First-principles data

crystal & system & theory & remark & size of the vacuum-level shift from one face to the other [eV] & shift in bulk-based ionization potential from the bare-slab value (averaged over both surfaces) [eV] \\
\hline
a free-standing (112) film of 8 cation layers cut from tetragonal (P42/nmc) HfO2 & indexed on a 3.6 × 3.6 × 5.2 Å cell, with 3 × (O replaced by NH) on each face per 36 Å² cell & r²SCAN+rVV10 & not checked against measurements; sensitive to the arrangement of H & 0.00 & -0.75 \\
a free-standing (100) film of 6 cation layers cut from polar orthorhombic (Pca21) ZrO2 & polar axis c, with 4 H2O taken up on each face per 26 Å² cell & r²SCAN+rVV10 & not checked against measurements; some molecules are loosely bound and turn easily; sensitive to the arrangement of H & 1.56 & -1.29 \\